Calculated properties

Crystal; Case; Functional; Remark; Lower limit of log10 of the uptake rate on H-covered Ru over that on SiO2 (250 °C); Lower limit of log10 of the uptake rate on H-covered Ru over that on SiO2 (400 °C); Lower limit of log10 of the uptake rate on H-covered Ru over that on SiO2 (550 °C); Upper limit of log10 of the uptake rate on H-covered Ru over that on SiO2 (250 °C); Upper limit of log10 of the uptake rate on H-covered Ru over that on SiO2 (400 °C); Upper limit of log10 of the uptake rate on H-covered Ru over that on SiO2 (550 °C)
Ru(0001), with a full layer of H in fcc hollows versus amorphous SiO2 with 4.1 OH per nm²; initial uptake of MoCl5 with no inhibitor, precursor pressure of 10 Pa; transition-state theory on r2SCAN+rVV10 (no better than guessing on published processes); "this method missed its lab check on sticking probabilities; first steps on ideal surfaces, not a film's selectivity; one patch of a glass that a learned potential made; the limits are for a further step that takes 1 s or no time; the slab has a lower form; this approach missed its lab check on selectivity; uptake on SiO2 may be too low"; -5.8; -7.3; -8.2; -1.2; -1.0; -0.9